First-principles data

* CsRbH2I4 (space group I422): vdW-DF3-opt2 mean atomic volume 38.5 Å³ per atom
* CrCo5 (space group P-62m, hexagonal): r2SCAN (remark: doubtful) mean atomic volume 11.0 Å³ per atom
* BaLu2Se3 (space group P-3m1): optB88-vdW mean atomic volume 26.3 Å³ per atom
* Mg2CdZnSe2S2 (space group Cm, monoclinic): vdW-DF3-opt1 mean atomic volume 24.0 Å³ per atom